Simulation summary

[ωB97M-V//ωB97X-D3(BJ)] gaseous SiMe2(OH)2, name: dihydroxydimethylsilane: cation relaxation energy (E_relaxed − E_neutral geometry) = -0.91 eV
[DFT-PBEsol] Al impurity at the bcc Mo Σ5 (310)[001] symmetric tilt GB, 1.27 at/nm² of solute (remark: the same calculation in r2SCAN missed its lab check): energy change on moving the solute from its most stable bulk Mo site to the most stable segregation site (negative if bound) = -0.10 eV
[HSE06 on r2SCAN geometries] amorphous InZnO_x (In/Zn = 1/2), O atom (bonded to 2 In and 2 Zn at 2.04 to 2.13 Å) (the lower in coupling of 2 such), no defects, quench #2 (remark: such values missed their lab check; a learned potential made the glass): C_Q (e²qQ/h) of ¹⁷O = 0.93 MHz
[ωB97M-V//ωB97X-D3(BJ)] gas-phase electron-impact dissociative ionization CH3CHF + e⁻ → CH3CH⁺ (rearranged) + F + 2e⁻, parent molecule: 1-fluoroethyl radical (remark: not checked against measurements): thermochemical onset at 0 K = 12.42 eV
[LAK on r2SCAN geometries] F-43m InAs with [Cd_In] = 1.1×10²¹ cm⁻³ (6.25% of In sites), periodic doping, neutral charge state, lattice vectors held at pristine r2SCAN+rVV10 values, SOC off (remark: not checked against measurements): doped-to-undoped band velocity ratio at the Fermi surface, corrected for supercell band folding = 0.99, unfolded-band spectral weight at k_F = 86 %, cadmium admixture in the band at the Fermi energy = 4.7 %, projection of the pristine host band onto the atom the dopant replaces, at the Fermi surface = 1.7 %
[RPBE//PBE0-D3(BJ)] gas-phase reaction cyclo[C(CH3)CH2CH2CH2CH2CH] → cyclo[C(CH3)CHCH2CH2CHCH] + H2 (remark: the same calculation in ωB97M-V missed its lab check on main-group barriers): enthalpy barrier at 298 K for one step = 228.0 kJ mol⁻¹
[LAK on r2SCAN geometries] amorphous form of Ga2O3, interstitial H (charge 0; as a hydroxyl; nearest metals Ga at 2.1 Å, Ga at 2.4 Å, Ga at 2.6 Å, Ga at 2.9 Å and Ga at 3.4 Å) (remark: not checked against measurements; a learned potential made the glass; this form is never the stable one in HSE06): RMS field spread σ_B of the whole In, Ga and H EPR hyperfine pattern about its center of gravity = 116.2 mT, standard deviation of the complete electron paramagnetic resonance line shape from hyperfine coupling to all indium, gallium and hydrogen nuclei but the single largest contributor = 2.9 mT, participation ratio (PR) of the spin density as a fraction of a roughly 180-atom cell = 0.024
[r2SCAN with HSE06 band edges] zinc-blende ZnSe [F-43m], As on Se's site, with the pure elements as reservoirs (remark: not checked against measurements): formation energy with the Fermi level at midgap = 1.78 eV, q minimizing the formation energy E_f(q) at E_F = E_g/2 above the VBM = -1 e
[a collision-limit estimate on r2SCAN-D4//PBE0-D3(BJ)] gas-phase reaction PMe2Cl → PMe2 + Cl (remark: not checked against measurements): log10 of an upper bound on the high-pressure rate constant in s⁻¹ at 200 °C = -21.5, log10 of an upper bound on the high-pressure rate constant in s⁻¹ at 300 °C = -14.8, log10 of an upper bound on the high-pressure rate constant in s⁻¹ at 400 °C = -10.1
[r2SCAN+rVV10//rev-vdW-DF2] adsorbed HCOOH on Ru(10-15) (remark: the same calculation in rev-vdW-DF2 missed its lab check on binding energies; some starts fell apart, so it may be short-lived): harmonic ΔG_ads at 200 °C, 10 Pa = -0.33 eV, harmonic ΔG_ads at 300 °C, 10 Pa = -0.07 eV, harmonic ΔG_ads at 400 °C, 10 Pa = 0.19 eV
[hybrid DFT (HSE06)] interstitial hydrogen in amorphous indium gallium oxide (In:Ga = 1:1), site mean, E_F set to the CBM, μ = ½E(H2) (remark: a learned potential made the glass; not checked against measurements; some of its traps are shallow in r2SCAN, and may ionise in a larger cell): ΔE_f (charge -1) = 0.75 eV
[ωB97M-V//ωB97X-D3(BJ)] the gas-phase dissociative electron attachment e⁻ + MoBr2(CO)2 → MoBr(CO)2⁻ + Br (remark: not checked against measurements): thermochemical onset at 0 K = 1.00 eV
[transition-state theory on ωB97M-V//r2SCAN+rVV10] amorphous SiO2 with 4.1 OH/nm², reaction O-[C4H12NSi]* + Hf(MeCp)2Me(OMe) → O-Hf(MeCp)2(OMe)* + [C4H12NSi]Me (Hf(MeCp)2Me(OMe) = methoxo(methyl)bis(methylcyclopentadienyl)hafnium) at a full inhibitor layer of bis(dimethylamino)dimethylsilane (bound by SiMe2(NMe2)2 + H* → SiC4H12N* + C2H7N; 2.1 per nm²), less one molecule per cell,, in-plane cell area 1.45 nm², pressure of the gas 10 Pa (remark: not checked against measurements; a higher saddle may lie on the way; from a constrained structure, not a true saddle; one patch of a glass that a learned potential made; the reference layer relaxed to a lower form; the slab has a lower form; with estimated vibrations): log10(r_net / s⁻¹) per site at 150 °C, competing reactions neglected = -27.2, log10(r_net / s⁻¹) per site at 250 °C, competing reactions neglected = -22.7, log10(r_net / s⁻¹) per site at 350 °C, competing reactions neglected = -19.7
[r2SCAN+rVV10] P21/c-phase HfO2 with 12.5% of the cation sites taken by Y and 6.25% of the anion sites taken by F, zero pressure, one Hf28Y4O60F4 SQS: ρ = 9.429 g/cc, effective IR-active phonon frequency = 339 cm^-1
[LAK on r2SCAN geometries] amorphous 3:2:1 indium-gallium-zinc oxide, O atom (neighbours Ga at 1.84 Å (which has 3 O), In at 2.05 Å (6 O), In at 2.28 Å (6 O); 3.01 Å from the defect) at an O vacancy (charge +1; the missing O was bonded to 2 In, 1 Ga and 1 Zn; nearest metals Ga at 2.0 Å, Zn at 2.5 Å, In at 2.7 Å, In at 3.1 Å and In at 3.6 Å) (remark: not checked against measurements; a learned potential made the glass; it may ionize in a larger cell; this form is never the stable one in HSE06): ¹⁷O a_iso = -61.3 MHz, principal ¹⁷O HFCC (smallest in magnitude) = -52.9 MHz, oxygen-17 principal hyperfine parameter A of intermediate magnitude = -53.6 MHz, largest-magnitude ¹⁷O A-tensor principal component = -77.4 MHz
[G₀W₀@r2SCAN + r2SCAN+rVV10 relaxation energies] Ge4Se3S [P-1], C on Ge's site, an ordered alloy, on the 2i site with 3 Se neighbours at a mean 2.55 Å (remark: not converged with the cell's size; not checked against measurements): transition level ε(+/0) measured from the VBM = 0.62 eV